Simulation summary

Compound	Case	Theory	Remark	F-Sn separation at the saddle point (bond formed in the reaction) [angstrom]	C-O separation at the saddle point (bond formed in the reaction) [angstrom]	Carbon-fluorine distance in the transition-state geometry, for the bond that breaks [angstrom]	Lower limit of the imaginary vibrational frequency at the transition state [cm⁻¹]
bare rutile SnO2(110)	ligand transfer O* + CF4 → O-CF3* + F*, which hands F to a top Sn atom (originally bonded to 5 O), 1.29 nm² cell	r2SCAN+rVV10	sensitive to the slab's thickness	2.00	2.40	2.23	218